When an O atom (neighbours Zn at 1.99 Å (which has 4 O), In at 2.09 Å (6 O), In at 2.10 Å (6 O), Zn at 2.11 Å (3 O); 2.53 Å from the defect) at interstitial H (charge -1; as H on metal; nearest metals Zn at 1.6 Å, Zn at 1.9 Å, Zn at 2.6 Å, Ga at 2.8 Å and Zn at 3.2 Å) in non-crystalline In–Ga–Zn oxide with [In]:[Ga]:[Zn] = 1:1:2 is calculated with LAK on r²SCAN geometries (remark: such values missed their lab check; a learned potential made the glass; usually not the lowest form at this charge), the ¹⁷O quadrupole coupling C_Q (eQV_zz/h) is 1.55 MHz and the quadrupolar asymmetry parameter ηQ is 0.47.
We ran optB88-vdW//rev-vdW-DF2 on the Si-terminated IrSi(011) surface with adsorbed H atoms (lattice axes b < a < c) (in-plane cell area 1.57 nm²) (remark: not checked against measurements; the thin slab's top layer has slid) and found that its average formation energy per adsorbate at a coverage of 15.3 nm⁻², relative to gas-phase H2 is -0.36 eV.
We ran r²SCAN on Bi incorporated on the Pb sublattice in rhombohedral PZT 50/50 in R3m (Wyckoff 3a site, 9-fold coordinated by O, mean neighbour distance 2.77 Å) (remark: this charge state isn't settled) and found that its closest bismuth–oxygen distance, charge state -1 is 2.27 Å and its Bi dopant offset from the lattice site at q = -1 is 0.27 Å.
When gaseous TiOBr2 (name: dibromooxotitanium) is calculated with CCSD(T)//ωB97X-D3(BJ) (remark: not checked against measurements), the ionisation energy (vertical) is 10.97 eV, the first adiabatic ionization energy is 10.38 eV, the vertical electron affinity is 2.22 eV, the adiabatic EA is 2.53 eV and the VDE of the anion is 2.71 eV.
When an In atom (bonded to 6 O at 2.15 to 2.27 Å) in non-crystalline In–Ga–Zn oxide with [In]:[Ga]:[Zn] = 10:1:1 (melt-quench model no. 1, without defects) is calculated with r²SCAN with semicore states (remark: such values missed their lab check, which had only other elements; a learned potential made the glass), the indium-115 quadrupolar coupling C_Q is 114 MHz.
We ran r²SCAN on InGaZnO4 (R3m) with F on 2.78% of the O sites (1.4×10²¹ cm⁻³) (crystal with Ga and Zn in separate layers, periodic array of neutral dopants, site beside 1 Ga and 3 Zn, at the undoped r2SCAN lattice, site symmetry m) (remark: not checked against measurements; the cell's shape limits the site symmetry; another form is close in energy, and other methods may prefer it) and found that its average distance from F to its nearest neighbors is 2.176 Å, its smallest interatomic separation between F and its nearest neighbors (NN) is 2.104 Å, its longest F nearest-neighbor bond length is 2.389 Å, its off-centre displacement of fluorine is 0.21 Å and its mean nearest-neighbour distance at the substitution site in the pristine host is 1.988 Å.
We ran ωB97X-D3(BJ) on gaseous Nb(OH)4⁺ (singlet, cation of: tetrahydroxoniobium) and found that its zero-point vibrational energy (ZPVE) is 1.361 eV.
We ran scalar-relativistic r²SCAN on a pair of neutral Xe and Pt atoms in vacuum (Pt → Xe (at rest), vs. E_lab, classical scattering on the repulsive part of V(r), lowest state found) (remark: not checked against measurements) and found that its nuclear stopping cross section at 249 eV is 688 eV Å², its nuclear stopping cross section at 746 eV is 1390 eV Å², its nuclear stopping cross section at 2486 eV is 2710 eV Å² and its nuclear stopping cross section at 7458 eV is 4550 eV Å².
We ran GGA-PBEsol on P42/nmc tetragonal Hf0.5Zr0.5O2, Zn on 3.12% of cation sites, compensating O vacancies on 1.56% of O sites (stress-free, Zr16Hf15ZnO63 SQS supercell, one configuration) (remark: not checked against measurements) and found that its ⟨ε∞⟩ is 5.33.
When the surface step CH2C(C)O* + O* → CHC(C)O* + OH* on the (110) face of molybdenum is calculated with harmonic transition-state theory on optB88-vdW//rev-vdW-DF2 (remark: the same calculation in rev-vdW-DF2 missed its lab check on barriers), the log10 of the forward reaction rate per site in s⁻¹ at unit coverages and 200 °C is -5.6, the log10 of the forward reaction rate per site in s⁻¹ at unit coverages and 300 °C is -2.4, the log10 of the forward reaction rate per site in s⁻¹ at unit coverages and 400 °C is -0.1 and the log10 of the reverse reaction rate per site in s⁻¹ at unit coverages and 300 °C is 8.5.
When Tc incorporated on the Hf sublattice in m-hafnia (N↑ − N↓ equivalent to 2 μB at q = +1 and 3 μB at q = 0) is calculated with r²SCAN (remark: from an extrapolated curve; such barriers missed their lab check, and real ones can be far lower), the ΔEb for electron capture, q = +1 (classical, from potential energy curves along the configuration coordinate) is 0.76 eV.
When an O atom (bonded to 1 In, 2 Ga and 1 Zn; 2.71 Å from the defect) at an O vacancy holding one H (charge -1; as H on metal; the missing O was bonded to 1 In, 1 Ga and 1 Zn; nearest metals In at 1.7 Å, Ga at 1.8 Å, Zn at 2.1 Å, Zn at 2.8 Å and Ga at 3.1 Å) in amorphous InGaZnO4 (cooled at 3 K/ps) is calculated with r²SCAN (remark: such values missed their lab check; a learned potential made the glass; metals trap two of the electrons, and in HSE06 such forms are almost never as stable as charge +1), the ¹⁷O quadrupole coupling C_Q (eQV_zz/h) is -4.81 MHz and the quadrupolar asymmetry parameter ηQ is 0.54.